DFT results

Compound  Symmetry  Case  Theory  Remark  Result
NbWMn4  P-3m1  under biaxial strain of +3% in the (0001) plane, other dimensions fixed  r²SCAN  -  ΔE vs. the undeformed cell 43.03 meV/atom; mean in-plane stress (negative in compression) 17.16 GPa
SiC  P3m1  +1.5% shear strain between [11-20] and [0001]  Tersoff (force field)  -  ΔE vs. the undeformed cell 1.161 meV/atom; shearing stress 2.394 GPa
Ba<sub>4</sub>SnGe<sub>3</sub>O<sub>12</sub>  P1, no. 1  biaxial ε<sub>∥</sub> = -1%, (001) plane  r²SCAN  -  ΔE vs. the undeformed cell 1.428 meV/atom; mean in-plane stress (negative in compression) -1.093 GPa
GaAl3P4  Pmm2  +1.5% biaxial strain in the (100) plane  SevenNet-0+D3(BJ) (machine-learned potential)  -  ΔE vs. the undeformed cell 3.704 meV/atom; mean in-plane stress (negative in compression) 2.000 GPa
ordered Mg<sub>0.5</sub>Hg<sub>0.5</sub>S  Cm, no. 8  biaxial ε<sub>∥</sub> = +2%, (001) plane  r²SCAN  -  ΔE vs. the undeformed cell 3.765 meV/atom; mean in-plane stress (negative in compression) 1.260 GPa
LaPtAlGe  Cmcm, no. 63  -1% strain applied along the [010] axis  MACE-MPA-0 (machine-learned potential)  -  ΔE vs. the undeformed cell 0.590 meV/atom; longitudinal stress in uniaxial tension (+) or compression (−) -0.890 GPa
La<sub>2</sub>Y<sub>3</sub>LuO<sub>9</sub>  P3m1, no. 156  biaxial ε<sub>∥</sub> = +1.6%, (10-10) plane  SevenNet-l3i5 (machine-learned potential)  -  ΔE vs. the undeformed cell 1.507 meV/atom; mean in-plane stress (negative in compression) 1.111 GPa
CuV<sub>2</sub>O<sub>6</sub>  P-1, no. 2  biaxial ε<sub>∥</sub> = -2.4%, (001) plane  PET-OMat-S (machine-learned potential)  -  ΔE vs. the undeformed cell 4.731 meV/atom; mean in-plane stress (negative in compression) -2.229 GPa
Nb<sub>4</sub>GaC<sub>3</sub>  P6<sub>3</sub>/mmc, no. 194  biaxial ε<sub>∥</sub> = -0.8%, (0001) plane  PET-MAD-S 1.6 (machine-learned potential)  -  ΔE vs. the undeformed cell 1.735 meV/atom; mean in-plane stress (negative in compression) -2.706 GPa
SrCrO<sub>2</sub>  P4/mmm, no. 123  biaxial ε<sub>∥</sub> = +2%, (100) plane  SevenNet-l3i5 (machine-learned potential)  -  ΔE vs. the undeformed cell 6.788 meV/atom; mean in-plane stress (negative in compression) 3.708 GPa
Nb<sub>3</sub>VSe<sub>10</sub>  Pm, no. 6  biaxial ε<sub>∥</sub> = +2%, (001) plane  r2SCAN+D3(BJ)  -  ΔE vs. the undeformed cell 5.865 meV/atom; mean in-plane stress (negative in compression) 1.829 GPa
HfCl4  P2/c  +2% biaxial strain in the (001) plane, other dimensions held  rev-vdW-DF2  -  ΔE vs. the undeformed cell 0.940 meV/atom; mean in-plane stress (negative in compression) 0.433 GPa
RhSb<sub>2</sub>  P2<sub>1</sub>/c, no. 14  -1.2% strain applied along the [100] axis  N12  -  ΔE vs. the undeformed cell 1.421 meV/atom; longitudinal stress in uniaxial tension (+) or compression (−) -1.659 GPa
TaWS<sub>2</sub>Te<sub>2</sub>  P3m1, no. 156  biaxial ε<sub>∥</sub> = -1.2%, (0001) plane  rev-vdW-DF2  -  ΔE vs. the undeformed cell 3.183 meV/atom; mean in-plane stress (negative in compression) -1.912 GPa
Y3PdIn5  P-62m  +0.75% uniaxial strain along [1-100]  PET-MAD-S 1.6 (machine-learned potential)  -  ΔE vs. the undeformed cell 0.358 meV/atom; longitudinal stress in uniaxial tension (+) or compression (−) 0.679 GPa
PbCd4Se5  Imm2  -3% uniaxial strain along [001]  r²SCAN  -  ΔE vs. the undeformed cell 1.392 meV/atom; longitudinal stress in uniaxial tension (+) or compression (−) -0.414 GPa
CrPt<sub>2</sub>In  P4/mmm, no. 123  +2.4% biaxial strain in (001), no Poisson relaxation  MACE-MPA-0 (machine-learned potential)  -  ΔE vs. the undeformed cell 17.96 meV/atom; mean in-plane stress (negative in compression) 6.796 GPa
Sr<sub>2</sub>GaP<sub>2</sub>O<sub>8</sub>F<sub>2</sub>  P2<sub>1</sub>/c, no. 14  biaxial ε<sub>∥</sub> = -0.75%, (001) plane  r²SCAN  -  ΔE vs. the undeformed cell 0.697 meV/atom; mean in-plane stress (negative in compression) -1.184 GPa
Hf<sub>4</sub>N<sub>3</sub>  C2/m, no. 12  biaxial ε<sub>∥</sub> = -1%, (001) plane  PET-OMAD-S (machine-learned potential)  -  ΔE vs. the undeformed cell 3.003 meV/atom; mean in-plane stress (negative in compression) -3.788 GPa
Ir<sub>7</sub>Sn  Fm-3m, no. 225  +2.4% strain applied along the [110] axis  GFN1-xTB (tight binding)  -  ΔE vs. the undeformed cell 8.463 meV/atom; longitudinal stress in uniaxial tension (+) or compression (−) 6.905 GPa
CaWO4  I41/a  +1% biaxial strain in the (100) plane  GGA-PBEsol  -  ΔE vs. the undeformed cell 0.668 meV/atom; mean in-plane stress (negative in compression) 1.069 GPa
ordered InAs<sub>0.5</sub>P<sub>0.5</sub>  P4/mmm, no. 123  under +0.75% shear between [001] and [110]  r²SCAN  doubtful: the k-mesh, or the interpolation on it, may be too coarse  ΔE vs. the undeformed cell 0.048 meV/atom; shearing stress 0.137 GPa
Sc<sub>2</sub>OS<sub>2</sub>  P4/nmm, no. 129  +3.6% biaxial strain in (001), no Poisson relaxation  r²SCAN  -  ΔE vs. the undeformed cell 31.84 meV/atom; mean in-plane stress (negative in compression) 7.600 GPa
InCuAl<sub>2</sub>O<sub>4</sub>  P-6m2, no. 187  -2.25% [11-20] uniaxial strain, lateral dimensions fixed  r²SCAN  -  ΔE vs. the undeformed cell 6.239 meV/atom; longitudinal stress in uniaxial tension (+) or compression (−) -8.081 GPa
HfSnO<sub>4</sub>  Pmn2<sub>1</sub>, no. 31  +3% [001] uniaxial strain, lateral dimensions fixed  PET-OMAD-S (machine-learned potential)  -  ΔE vs. the undeformed cell 8.181 meV/atom; longitudinal stress in uniaxial tension (+) or compression (−) 7.039 GPa
Ag<sub>5</sub>Pd<sub>3</sub>Al  Imm2, no. 44  biaxial ε<sub>∥</sub> = +2.4%, (010) plane  CHGNet 0.3.0 (machine-learned potential)  -  ΔE vs. the undeformed cell 6.987 meV/atom; mean in-plane stress (negative in compression) 2.709 GPa
NiGe  P213  -1% uniaxial strain along [111]  r²SCAN  -  ΔE vs. the undeformed cell 0.616 meV/atom; longitudinal stress in uniaxial tension (+) or compression (−) -1.454 GPa
WTeO<sub>6</sub>  Cmmm, no. 65  +1.6% biaxial strain in (100), no Poisson relaxation  r²SCAN  -  ΔE vs. the undeformed cell 10.88 meV/atom; mean in-plane stress (negative in compression) 7.586 GPa
orthorhombic SiS2  Ibam  +2% uniaxial strain along [001]  MACE-MPA-0+D3(BJ) (machine-learned potential)  -  ΔE vs. the undeformed cell 3.529 meV/atom; longitudinal stress in uniaxial tension (+) or compression (−) 2.328 GPa
Ba3Sc4O9  R-3  -3% biaxial strain in the (0001) plane  rigid-ion Morse (force field)  -  ΔE vs. the undeformed cell 25.83 meV/atom; mean in-plane stress (negative in compression) -9.908 GPa
ordered CaAl<sub>1.5</sub>Ga<sub>2.5</sub>  Amm2, no. 38  biaxial ε<sub>∥</sub> = +3%, (010) plane  optPBE-vdW  doubtful  ΔE vs. the undeformed cell 11.50 meV/atom
Cs<sub>2</sub>UO<sub>2</sub>Cl<sub>4</sub>  C2/m, no. 12  biaxial ε<sub>∥</sub> = +4.5%, (010) plane  PET-OMat-S+D3(BJ) (machine-learned potential)  -  ΔE vs. the undeformed cell 8.963 meV/atom; mean in-plane stress (negative in compression) 1.021 GPa